With DFT (r2SCAN), we obtain for Si_C-Si_C in 4H-SiC in No. 186 (4H, q = +1, Cs symmetry) a ⟨d(Si–Si)⟩ over 4 Si neighbors of the defect Si of 2.177 Å and a total spin moment m_spin of 1 Bohr magnetons.